Within HSE03, a (100)-oriented tetragonal CuAuCaGe2 surface (space group I-4m2) (6.3 Å thin film) (remark: doubtful: it includes the strain energy of another functional's geometry) is found to have a surface energy of 1.0 J/m².
Within DFT-PBEsol, a (010)-oriented orthorhombic NiRh2 surface (space group Pmmn) (9.2 Å thin film) is found to have a surface energy of 2.7 J/m².
Within DFT-PBEsol, the (11-20) surface of In2Al3P5 (space group R3m) (4.0 Å film) is found to have a surface energy of 0.7 J/m².
Within DFT-PBEsol, the (100) surface of Sr2Mn3As2O2 (space group I4/mmm) (3.9 Å film) is found to have a surface energy of 1.2 J/m².
Within r²SCAN+D3(BJ), a (100)-oriented tetragonal In2CuAsS2 surface (space group I-4m2) (6.1 Å thin film) is found to have a surface energy of 0.7 J/m².
a (100)-oriented orthorhombic Mo2W3V3 surface (space group Immm) (6.1 Å thin film) was studied in DFT-r2SCAN (remark: doubtful: the cells may differ in a second way, such as a distortion that only some of them made, so their differences needn't come from the stated change), where its surface energy equals 3.6 J/m².
Within DFT-PBEsol, the (311) surface of L12 MnPt3 (space group Pm-3m) (5.8 Å film) is found to have a surface energy of 2.4 J/m².
a (100)-oriented monoclinic Al3In2N5 surface (space group C2) (10.9 Å thin film) was studied in PET-OMat-S (machine-learned potential), where its surface energy equals 2.4 J/m².
Within DFT-PBEsol, a (11-20)-oriented rhombohedral AgYOSe surface (space group R-3m) (3.9 Å thin film) is found to have a surface energy of 0.6 J/m².
Within r²SCAN+rVV10, a (010)-oriented orthorhombic Ni3RhSi2 surface (space group Pmc21) (20.7 Å thin film) is found to have a surface energy of 2.6 J/m².
Within DFT (LDA), the (11-20) surface of Sc2SbTe (space group R-3m) (4.1 Å film) (remark: doubtful: it includes the strain energy of another functional's geometry) is found to have a surface energy of 1.0 J/m².
Within MACE-MPA-0 (machine-learned potential), a (100)-oriented tetragonal Al4Ni2PtIr surface (space group I4mm) (10.1 Å thin film) is found to have a surface energy of 1.5 J/m².
The (110) surface of LaPtAs (space group I41md) (7.4 Å film) was studied in r²SCAN+SOC (remark: doubtful: it includes the strain energy of another functional's geometry), where its surface energy equals 1.0 J/m².
Within vdW-DF2, a (101)-oriented tetragonal Ni2SrGe2 surface (space group I4/mmm) (7.6 Å thin film) (remark: doubtful: it includes the strain energy of another functional's geometry) is found to have a surface energy of 0.7 J/m².
Within PBEsol+SOC, a (110)-oriented tetragonal Al2MnCr surface (space group P4mm) (4.1 Å thin film) (remark: doubtful: it includes the strain energy of another functional's geometry) is found to have a surface energy of 2.5 J/m².
Within DFT-PBEsol, a (11-20)-oriented rhombohedral B2PSb surface (space group R3m) (6.9 Å thin film) is found to have a surface energy of 1.3 J/m².
Within DFT-HSE06, the (10-10) surface of BaPd2Au (space group R-3m) (6.7 Å film) (remark: doubtful: it includes the strain energy of another functional's geometry) is found to have a surface energy of 0.9 J/m².
Within rev-vdW-DF2, the (110) surface of Pt5Al (space group P4/mmm) (9.8 Å film) (remark: doubtful: it includes the strain energy of another functional's geometry) is found to have a surface energy of 2.1 J/m².
a (001)-oriented monoclinic SnTiS4 surface (space group P21/c) (12.2 Å thin film) was studied in r²SCAN+SOC, where its surface energy equals -0.2 J/m².
Within optPBE-vdW, a (100)-oriented tetragonal Li2RbF3 surface (space group I4/mmm) (5.8 Å thin film) (remark: doubtful: it includes the strain energy of another functional's geometry) is found to have a surface energy of 0.5 J/m².
Within PET-MAD-S 1.6 (machine-learned potential), a (001)-oriented η-Sn4Au surface (space group Ccce) (13.0 Å thin film) is found to have a surface energy of 0.4 J/m².
Within DFT-HSE06, the (100) surface of In5GaAs2Sb4 (space group C2) (13.4 Å film) (remark: doubtful: it includes the strain energy of another functional's geometry) is found to have a surface energy of 0.4 J/m².
a (100)-oriented tetragonal Pd7Mo surface (space group I4/mmm) (5.8 Å thin film) was studied in r²SCAN+SOC (remark: doubtful: it includes the strain energy of another functional's geometry), where its surface energy equals 2.0 J/m².
Within PBEsol+U, a (001)-oriented monoclinic TiGeO4 surface (space group P21/c) (4.9 Å thin film) (remark: doubtful: it includes the strain energy of another functional's geometry) is found to have a surface energy of 1.3 J/m².